DFT results

Formula	Space group	Functional	Result
orthorhombic Na7H5O	Cmcm	r2SCAN	electron density-of-states effective mass 1.4 m_e; effective density of states in the conduction band at room temperature 4.1e+19 per cm³; gap to the next-higher conduction band 0.23 eV; valence-band hole effective mass 2.4 m_e; hole density-of-states effective mass 9.7 m_e; effective valence band density of states (300 K) 7.6e+20 per cm³
tetragonal B4CO4	I-4	r2SCAN	electron density-of-states effective mass 0.92 m_e; effective density of states in the conduction band at room temperature 2.2e+19 per cm³; gap to the next-higher conduction band 2.12 eV; valence-band hole effective mass 2.5 m_e; hole density-of-states effective mass 3.4 m_e; effective valence band density of states (300 K) 1.6e+20 per cm³
cubic Rb2NiSnBr6	Fm-3m	r2SCAN+U+rVV10	electron density-of-states effective mass 5.1 m_e; effective density of states in the conduction band at room temperature 2.9e+20 per cm³; spacing of the two lowest conduction bands in the spin channel of the CBM 0.00 eV; valence-band hole effective mass 0.50 m_e; hole density-of-states effective mass 1.1 m_e; effective valence band density of states (300 K) 2.8e+19 per cm³
monoclinic LuBiO4	P2/c	r2SCAN	electron density-of-states effective mass 0.32 m_e; effective density of states in the conduction band at room temperature 4.6e+18 per cm³; gap to the next-higher conduction band 1.74 eV; valence-band hole effective mass 2.9 m_e; hole density-of-states effective mass 5.3 m_e; effective valence band density of states (300 K) 3.1e+20 per cm³